{"compound": "gas-phase dissociation Ru(CO)(tBu-dad) → Ru(CO) + tBu-dad", "system": "tBu-dad: 1,4-di-tert-butyl-1,4-diazabutadiene", "method": "r2SCAN-D4//ωB97X-D3(BJ)", "remark": "not checked against measurements; a ground state's spin is unsure", "energy required to break the bond at T = 0 K [eV]": 3.05}
{"compound": "the reaction H2O* + Cl* → HCl* + OH* on Mo(110) precovered with 8.9 Cl per nm²", "system": "1.12 nm² cell", "method": "r2SCAN+rVV10//rev-vdW-DF2", "remark": "the same calculation in rev-vdW-DF2 missed its lab check on clean surfaces' barriers; the layer rearranges into a higher form than its reference, and a lower one may exist; it binds differently on the clean surface; the clean surface's value is doubtful", "transition-state energy relative to that on the clean surface, both referenced to the gas phase [eV]": 1.24}
{"compound": "α-quartz SiO2(10-10) with 7.6 vicinal silanols per nm²", "system": "etch step (*O)3SiF + HF(g) → (*O)2SiF2 + *OH (HF breaking the Si-O back bond, with a neighbouring group of the surface as the proton's relay), 1.31 nm² cell", "method": "r2SCAN+rVV10", "remark": "not checked against measurements", "energy of adsorption before reaction (negative = favourable) [eV]": -0.75, "E(product) − E(separated reactants) [eV]": -0.46}
{"compound": "a-HfO2 surface with an areal OH density of 6.7 × 10¹⁴ cm⁻²", "system": "reaction O-AlMeCl* + H2O → O-AlCl(OH)* + CH4 (co-reactant's ligand exchange; following O-H* + AlMe2Cl → O-AlMeCl* + CH4; the grafted Al is bonded to one O and one OH of the surface), 1.19 nm² cell", "method": "r2SCAN+rVV10", "remark": "one patch of a glass that a learned potential made", "vacuum-aligned highest occupied eigenvalue of the initial slab [eV]": -6.36, "energy of the slab's lowest unoccupied state relative to the vacuum level before reaction [eV]": -2.12, "outward dipole moment of the cell at the transition state relative to the unreacted surface [e Å]": 0.44}
{"compound": "the aqueous cleavage of the Si-N bond of Si(CH3)(NH2)2-NHSiH3 (a cluster model of SiCN) by H2PO4⁻", "system": "3 further explicit waters, etchant at 1 mol/L, associative path", "method": "LC-ωPBE-D3(BJ)/SMD//B3LYP-D4", "remark": "this method missed its lab check; the change with temperature is unreliable; probably overstates the barrier, as another protonated group would leave first; ωB97M-V's Si-N barriers are far below those from measured etch rates", "log10 of the per-bond transition state theory rate in s⁻¹ at 80 °C in 1 M etchant": 6.4, "log10 of the per-bond transition state theory rate in s⁻¹ at 160 °C in 1 M etchant": 6.8}
{"compound": "amorphous HfO2 film with TaN(001) top and bottom electrodes and 4.8 × 10¹⁴ cm⁻² of extra oxygen", "system": "Hf atom (bonded to 6 O at 1.98 to 2.60 Å; 2.7 Å from the defect's centre; 2.9 Å into the amorphous HfO2 from the electrode's outer plane) at an N vacancy (0.3 Å outside the electrode's outer plane) in a stack", "method": "r²SCAN", "remark": "one small model of the interface; the stack has a lower, rebuilt form; includes a wider rearrangement of the stack; atoms move off their sites", "Bader atomic charge Q_B(Hf) in the electronic ground state [e]": 2.71, "number of screening electrons drawn onto the core-hole atom in states within roughly 1 eV of the Fermi energy": 0.53}
{"compound": "amorphous ternary oxide containing gallium and zinc in a mole ratio of 5 to 1", "system": "O atom (bonded to 3 Ga; 3.38 Å from the defect) at an O vacancy holding two H (charge +2; as one H on metal and a hydroxyl; the missing O was bonded to 3 Ga; nearest metals Ga at 1.9 Å, Ga at 2.0 Å, Ga at 2.1 Å, Zn at 3.0 Å and Ga at 3.1 Å)", "method": "HSE06 on r2SCAN geometries", "remark": "such values missed their lab check; a learned potential made the glass", "C_Q(¹⁷O) [MHz]": 5.76}
{"compound": "Mg-doped Σ9 (221)[1-10] symmetric tilt grain boundary in fcc Rh", "system": "substituting for Rh, 2.31 solute atoms per nm²", "method": "PBEsol + Landauer transport", "remark": "the same calculation in r2SCAN missed its lab check on pure metals' clean boundaries; may not be converged", "solute-induced increase in specific grain boundary resistance [fΩ m²]": 0.111, "AR [fΩ m²]": 0.518, "mean electron reflection probability [%]": 53.8, "ballistic Landauer conductance per unit area [×10¹⁵ S/m²]": 1.037}